Calculated properties

amorphous SiCNH (atomic ratio Si:C:N:H = 51:21:15:13, 2.253 g/cm3) / r²SCAN+rVV10 (remark: a learned potential made the glass; this method failed its lab check; its conductivities tend to be low) / Allen-Feldman thermal conductivity at 300 K 0.770 W/(m K) / thermal diffusivity at 300 K 0.442 mm²/s
amorphous Ge49Sb12Se39 / r²SCAN+rVV10 (remark: a learned potential made the glass; this method failed its lab check; its conductivities tend to be low) / Allen-Feldman thermal conductivity at 300 K 0.204 W/(m K) / thermal diffusivity at 300 K 0.138 mm²/s
amorphous Ge34As30Te22Se14 / r²SCAN+rVV10 (remark: a learned potential made the glass; this method failed its lab check; its conductivities tend to be low) / Allen-Feldman thermal conductivity at 300 K 0.166 W/(m K) / thermal diffusivity at 300 K 0.118 mm²/s
amorphous Hf₀.₃₆Ta₀.₂₉Al₀.₁₈Zr₀.₁₇Ox / r²SCAN+rVV10 (remark: a learned potential made the glass; this method failed its lab check; its conductivities tend to be low) / Allen-Feldman thermal conductivity at 300 K 0.823 W/(m K) / thermal diffusivity at 300 K 0.333 mm²/s
amorphous SiNH (atomic ratio Si:N:H = 50:35:15, 2.273 g/cm3) / r²SCAN+rVV10 (remark: a learned potential made the glass; this method failed its lab check; its conductivities tend to be low) / Allen-Feldman thermal conductivity at 300 K 0.770 W/(m K) / thermal diffusivity at 300 K 0.441 mm²/s
amorphous Te₀.₃₈As₀.₃₂Ge₀.₃ / r²SCAN+rVV10 (remark: a learned potential made the glass; this method failed its lab check; its conductivities tend to be low) / Allen-Feldman thermal conductivity at 300 K 0.157 W/(m K) / thermal diffusivity at 300 K 0.117 mm²/s
amorphous Zn₀.₆₆Hf₀.₁₇Sn₀.₁₇Ox / r²SCAN+rVV10 (remark: a learned potential made the glass; this method failed its lab check; its conductivities tend to be low) / Allen-Feldman thermal conductivity at 300 K 0.814 W/(m K) / thermal diffusivity at 300 K 0.299 mm²/s
amorphous Ta85La15 oxide / r²SCAN+rVV10 (remark: a learned potential made the glass; this method failed its lab check; its conductivities tend to be low) / Allen-Feldman thermal conductivity at 300 K 0.643 W/(m K) / thermal diffusivity at 300 K 0.298 mm²/s